Relaxed structures from a DFT study of an O vacancy near the interface of SiO2 on relaxed Si0.25Ge0.75(001)

They can include metastable forms and reference structures, such as a clean host or a free molecule. Learned potentials proposed many of the starting structures, and made any amorphous part.

A reaction's end (FGe70H5O71Si66), relaxed in HSE06:
213
Lattice="11.2212 0 0 0 11.2212 0 0.0683 0.5976 30.4881" pbc="T T T"
O 10.56 5.585 0.125
O 11.144 0.305 0.368
O 5.391 9.287 0.443
Ge 6.677 1.17 0.501
Ge 1.673 7.412 0.491
O 3.59 11.101 0.462
Si 4.804 4.822 0.731
Si 6.696 6.369 0.743
Si 0.978 1.472 0.815
Si 10.09 10.357 0.816
Si 9.651 4.495 0.915
Si 5.886 8.366 1.709
Si 2.765 0.364 1.823
Ge 5.669 2.926 1.931
Ge 2.907 5.808 1.879
Ge 8.345 0.175 2.02
Ge 0.098 8.633 1.963
Ge 11.067 3.029 2.116
Ge 8.314 5.739 2.347
Ge 4.168 1.6 3.332
Ge 1.461 4.402 3.343
Ge 4.294 7.267 3.279
Ge 7.045 9.813 3.318
Ge 1.575 10.02 3.316
Ge 9.86 7.271 3.43
Ge 9.704 1.589 3.511
Ge 7.002 4.179 3.595
Ge 0.026 0.129 4.741
Si 2.907 8.618 4.743
Ge 5.579 11.297 4.684
Si 2.823 2.998 4.763
Ge 5.555 5.741 4.781
Ge 0.023 5.777 4.781
Si 8.466 8.606 4.828
Si 8.429 2.928 4.989
Ge 1.421 1.588 6.131
Ge 1.463 7.22 6.123
Ge 7.043 7.159 6.138
Ge 6.983 1.478 6.188
Si 4.165 4.361 6.17
Si 9.845 4.374 6.2
Si 4.217 9.968 6.153
Si 9.842 9.977 6.167
Ge 2.827 0.147 7.541
Ge 5.573 2.954 7.546
Ge 5.614 8.584 7.534
Ge 11.23 2.974 7.565
Ge 2.805 5.765 7.56
Ge 8.434 5.754 7.573
Ge 11.231 8.589 7.555
Ge 8.447 11.336 7.579
Ge 4.181 1.576 9.002
Ge 9.82 1.568 8.992
Ge 7.03 4.319 8.987
Ge 1.415 4.355 8.995
Ge 4.201 7.191 8.973
Ge 9.796 7.198 8.993
Ge 7.03 9.944 8.992
Ge 1.43 9.968 8.999
Si 8.441 2.948 10.388
Si 2.814 2.986 10.389
Ge 5.587 5.746 10.37
Ge 11.169 5.729 10.375
Si 2.826 8.575 10.388
Si 8.409 8.591 10.395
Ge 5.61 11.369 10.388
Ge 11.22 11.37 10.416
Si 4.179 4.359 11.748
Ge 1.386 7.15 11.727
Si 4.208 9.962 11.741
Si 9.773 9.969 11.75
Ge 1.435 1.606 11.798
Ge 7.054 1.567 11.793
Si 9.793 4.317 11.765
Ge 7.004 7.178 11.762
Ge 5.619 3.033 13.134
Ge 2.743 5.692 13.148
Ge 8.404 5.718 13.127
Ge 11.141 8.544 13.086
Ge 2.878 11.376 13.147
Ge 11.205 3.002 13.215
Ge 5.555 8.576 13.17
Ge 8.453 11.352 13.227
Ge 1.348 9.962 14.418
Ge 4.018 7.209 14.529
Ge 4.309 1.595 14.569
Ge 6.963 4.448 14.631
Ge 9.811 7.076 14.554
Ge 7.059 9.868 14.617
Ge 9.803 1.631 14.671
Ge 1.412 4.329 14.727
Si 2.619 8.6 15.911
Si 2.838 2.841 16.037
Si 8.4 3.092 16.024
Ge 5.411 5.885 15.951
Si 8.451 8.422 15.994
Ge 11.254 11.331 15.959
Ge 5.748 11.378 15.989
Ge 11.235 5.834 16.134
Ge 3.761 10.364 17.007
Si 2.015 0.83 17.119
Si 10.271 9.473 17.108
Si 7.224 1.56 17.334
Si 4.273 4.252 17.311
Si 0.814 7.837 17.287
Si 6.833 7.257 17.363
Ge 9.809 4.388 17.546
H 10.769 3.328 18.117
O 8.438 0.889 18.243
F 6.951 5.842 18.22
Si 5.573 2.679 18.519
O 3.442 5.055 18.514
O 6.396 8.379 18.481
H 3.955 9.997 18.476
O 9.896 9.924 18.647
H 8.598 7.107 18.732
O 1.888 0.785 18.782
O 0.979 7.749 18.942
O 4.399 1.614 18.958
Si 8.989 11.062 19.344
Si 8.979 5.807 19.36
O 1.058 5.277 19.606
Si 2.961 1.583 19.695
Si 2.499 4.607 19.75
O 2.303 3.035 19.793
O 6.193 3.289 19.884
Si 6.614 9.107 19.919
O 7.656 10.336 19.92
Si 0.507 6.712 20.097
O 10.159 6.471 20.263
O 9.925 0.605 20.445
O 8.084 5.023 20.468
O 5.181 9.66 20.458
Si 6.702 4.359 20.962
O 7.146 8.018 21.004
O 5.592 5.513 21.111
O 3.223 1.02 21.168
O 3.066 5.045 21.184
O 3.918 7.522 21.293
O 1.004 7.151 21.567
Si 4.396 9.002 21.724
Si 4.21 6.002 21.751
Si 10.574 11.481 21.902
O 10.104 9.96 22.131
O 0.965 11.505 22.135
O 3.126 9.866 22.193
O 6.883 3.545 22.341
Si 2.571 11.385 22.358
Si 6.934 8.04 22.613
O 5.524 8.814 22.897
O 9.921 1.244 22.992
Si 0.598 6.919 23.113
O 6.919 6.543 23.193
O 8.134 8.781 23.347
O 11.146 5.48 23.407
O 4.178 5.886 23.357
Si 9.681 9.154 23.449
O 10.707 7.952 23.619
O 3.113 0.693 23.791
Si 6.604 3.09 23.862
O 5.243 2.241 24.026
O 1.927 7.103 24
Si 9.371 1.969 24.321
O 7.766 2.067 24.307
O 9.956 3.448 24.343
Si 10.209 4.992 24.631
Si 3.227 6.359 24.576
Si 7.227 5.944 24.664
Si 4.123 1.409 24.844
O 6.591 4.451 24.762
O 8.829 5.818 24.789
O 9.76 10.045 24.754
O 2.816 5.052 25.409
O 4.017 7.404 25.507
O 9.819 1.203 25.675
O 3.256 2.479 25.676
O 6.613 6.995 25.748
O 4.779 11.594 25.925
O 10.996 5.155 26.024
Si 10.268 10.906 25.976
O 0.659 10.804 26.101
Si 3.262 3.895 26.427
Si 5.284 7.614 26.481
O 5.305 9.189 26.882
O 4.696 4.229 27.081
Si 4.549 10.599 27.201
O 9.623 10.29 27.327
O 2.945 10.415 27.35
Si 1.468 11.02 27.489
O 2.241 3.827 27.649
Si 10.754 5.059 27.605
O 1.392 1.367 27.82
O 5.103 6.74 27.831
O 9.251 5.555 27.967
O 10.981 3.531 28.134
Si 5.279 5.18 28.239
O 0.597 6.065 28.308
Si 1.217 2.853 28.394
O 6.827 4.735 28.375
O 0.672 10.217 28.649
O 5.047 11.19 28.647
Si 10.334 9.746 28.672
O 10.371 8.149 28.846
Si 8.099 5.413 29.088
Si 0.184 7.073 29.508
H 7.428 2.323 29.744
O 4.533 4.988 29.659
O 7.56 6.811 29.758
O 9.526 10.382 29.91
O 1.57 2.829 29.961
O 8.697 4.46 30.272
Si 5.107 11.334 30.286
H 2.748 9.03 30.45
